Calculated properties

Q: What does r2SCAN meta-GGA give for an O atom (neighbours Zn at 1.87 Å (which has 3 O), Zn at 2.01 Å (4 O), In at 2.16 Å (5 O), In at 2.34 Å (6 O); 3.56 Å from the defect) at an O vacancy (charge +1; the missing O was bonded to 2 In, 1 Ga and 1 Zn; nearest metals Ga at 1.8 Å, Zn at 2.0 Å, In at 2.5 Å, In at 3.0 Å and Ga at 3.5 Å) in a-In–Ga–Zn–O with cation ratio In:Ga:Zn = 5:1:3 (remark: a learned potential made the glass; this form is never the stable one in HSE06)?
A: The s-orbital spin population in the atom's PAW sphere is 0.003 electrons and the α minus β p-electron population in the atom's PAW sphere is 0.062 electrons.

Task: estimate the HSE06 on r²SCAN geometries result for an In atom (neighbours O at 2.06, 2.10, 2.15, 2.18 and 2.21 Å; nearest metal Zn at 3.07 Å; 4.63 Å from the defect) at an O vacancy holding one H (charge 0; as H on metal; the missing O was bonded to 2 In and 2 Zn; nearest metals Zn at 1.9 Å, In at 2.0 Å, Zn at 2.0 Å, In at 2.5 Å and In at 3.5 Å) in amorphous In-Ga-Zn oxide (In:Ga:Zn = 2:1:3) (remark: a learned potential made the glass; it may ionize in a larger cell; this form is never the stable one in HSE06).
Answer: s-orbital spin population in the atom's PAW sphere 0.003 electrons, α minus β p-electron population in the atom's PAW sphere 0.000 electrons and atomic d spin population ρ_d within the PAW radius 0.000 electrons

Task: estimate the r2SCAN meta-GGA result for an O atom (neighbours Ga at 1.85 Å (which has 3 O), Ga at 1.85 Å (4 O), Zn at 2.02 Å (4 O); 5.17 Å from the defect) at an O vacancy holding one H (charge 0; as H on metal; the missing O was bonded to 2 Ga and 2 Zn; nearest metals Ga at 1.8 Å, Zn at 2.6 Å, Zn at 2.8 Å, Zn at 3.3 Å and Ga at 3.4 Å) in amorphous ternary oxide containing gallium and zinc in a mole ratio of 1 to 2 (remark: a learned potential made the glass; this form is never the stable one in HSE06).
Answer: s-orbital spin population in the atom's PAW sphere 0.004 electrons and α minus β p-electron population in the atom's PAW sphere 0.058 electrons

Task: estimate the LAK on r²SCAN geometries result for an O atom (neighbours Ga at 1.87 Å (which has 4 O), Ga at 1.96 Å (3 O), Zn at 2.05 Å (4 O), Zn at 2.08 Å (4 O); 2.88 Å from the defect) at an O vacancy (charge +1; the missing O was bonded to 1 Ga and 2 Zn; nearest metals Ga at 1.7 Å, Zn at 2.0 Å, Zn at 2.1 Å, Zn at 2.9 Å and Zn at 3.8 Å) in amorphous ternary oxide containing gallium and zinc in a mole ratio of 1 to 1 (remark: a learned potential made the glass; this form is never the stable one in HSE06).
Answer: s-orbital spin population in the atom's PAW sphere 0.004 electrons and α minus β p-electron population in the atom's PAW sphere 0.040 electrons